DFT (PBEsol) gives tetragonal Ag2CoSiTe4 [I-42m] a net moment of 0.2 μB per atom.

r2SCAN meta-GGA predicts that TaCo4Au [F-43m] (spins ferromagnetic) (remark: doubtful) has a net moment of 1.0 μB per atom.

r2SCAN meta-GGA predicts that SrVF6 [Fm-3m] (on the lattice of SrMoF6) has a net moment of 0.1 μB per atom.

r2SCAN meta-GGA predicts that trigonal TiTa3Co7Cu [P3m1] has a net moment of 0.7 μB per atom.

HISS gives trigonal VWS3Se [P3m1] a net moment of 0.2 μB per atom.

DFT (PBEsol) gives orthorhombic Mn3CuAl4 [Pmmm] (+1.2% equibiaxial strain in (001)) a net moment of 0.6 μB per atom.

BLYP gives cubic Mn6PtAl [Pm-3] a net moment of 2.3 μB per atom.

Experiment gives unstrained NiPt (disordered, Fm-3m) a saturation moment per atom of 0.25 μB (disordered, vibrating sample magnetometer). r2SCAN meta-GGA predicts that monoclinic NiPt [P2/m] (+2% [001] uniaxial strain) has a net moment of 0.6 μB per atom.

optPBE-vdW gives cubic Gd3SnC [Pm-3m] (lattice fixed to that of Gd3SnO) a net moment of 4.3 μB per atom.

r2SCAN+rVV10 predicts that tetragonal YbFe2Ge2 [I4/mmm] (magnetic moments reversed on every other (001) plane) has a net moment of 0.0 μB per atom.

DFT (PBEsol) predicts that cubic Hf2Co6C [Fm-3m] (FM state) has a net moment of 0.2 μB per atom.

In the lab, CoCr0.25Ga0.75 (alloy) shows a saturation moment per atom of 0.35 μB (0 K, quenched, bulk magnetic measurements). HSE06 hybrid DFT gives tetragonal CrCo4Ga3 [P4/mmm] a net moment of 1.0 μB per atom.